formula  symmetry  case  functional  result
Sn5Ge7  P3  substitutional indium on the germanium site (next to 4 Sn), 1 in 21  PBEsol  near-Fermi-level density of states (DOS, window half-width ≈ 0.4 eV) 0.156 states/eV per atom
ordered Hf0.2Ti0.8Te2  P-3m1  substitutional selenium on the tellurium site (site 5 of 5), 1 in 30  HSE06+D3(BJ)  near-Fermi-level density of states (DOS, window half-width ≈ 0.4 eV) 0.316 states/eV per atom
La3In5  Cmcm  -  HSE06  near-Fermi-level density of states (DOS, window half-width ≈ 0.4 eV) 0.583 states/eV per atom; Hill shear modulus 21.33 GPa; VRH Young's modulus 56.51 GPa; ν_H 0.325
SrSi6  Cmcm  substitutional aluminum on the silicon site (site 2 of 3), 1 in 36  LDA  near-Fermi-level density of states (DOS, window half-width ≈ 0.4 eV) 0.296 states/eV per atom
CrPt2Ni  P4/mmm  substitutional manganese on the chromium site, 1 in 8  PBEsol  near-Fermi-level density of states (DOS, window half-width ≈ 0.4 eV) 1.151 states/eV per atom; spin polarization near the Fermi level 57.77 %; total magnetization of the cell 19.96 μB; largest on-site spin moment 3.612 μB
Hf3Zr3CN5  Pmm2  substitutional oxygen on the nitrogen site (site 3 of 5), 1 in 10  OFR2  near-Fermi-level density of states (DOS, window half-width ≈ 0.4 eV) 0.290 states/eV per atom
HfZrCGe  P-6m2  neutral vacant germanium site (next to 6 Zr), 32-atom cell  TM  near-Fermi-level density of states (DOS, window half-width ≈ 0.4 eV) 0.417 states/eV per atom
rocksalt yttrium monosulphide  -  substitutional selenium on the sulfur site, 12.5% Se  HSE06  near-Fermi-level density of states (DOS, window half-width ≈ 0.4 eV) 0.343 states/eV per atom
tetragonal Ba-122  I4/mmm  substitutional lanthanum on the barium site, 1 in 5  PBEsol  near-Fermi-level density of states (DOS, window half-width ≈ 0.4 eV) 0.812 states/eV per atom
Zn2SnAs3  Cc  neutral vacant tin site, 36-atom cell  r2SCAN+rVV10  near-Fermi-level density of states (DOS, window half-width ≈ 0.4 eV) 0.326 states/eV per atom
VFeCoGa  F-43m  -  r2SCAN+rVV10  near-Fermi-level density of states (DOS, window half-width ≈ 0.4 eV) 0.643 states/eV per atom; spin polarization near the Fermi level 46.12 %; largest on-site spin moment 1.025 μB
Ca2Pt6Pd2P  Cm  -  r2SCAN  near-Fermi-level density of states (DOS, window half-width ≈ 0.4 eV) 0.466 states/eV per atom
ordered LaNi2Ge0.5Si1.5  P-4m2  neutral vacant lanthanum site, 30-atom cell  HSE06  near-Fermi-level density of states (DOS, window half-width ≈ 0.4 eV) 0.432 states/eV per atom
MgPd9Zn2  P4/mmm  -  r2SCAN  near-Fermi-level density of states (DOS, window half-width ≈ 0.4 eV) 0.812 states/eV per atom
Y8Ru  P-62m  neutral boron interstitial defect, 27-atom cell  HSE06  near-Fermi-level density of states (DOS, window half-width ≈ 0.4 eV) 0.916 states/eV per atom
TiVMoCo  F-43m  -  r2SCAN+rVV10  near-Fermi-level density of states (DOS, window half-width ≈ 0.4 eV) 0.714 states/eV per atom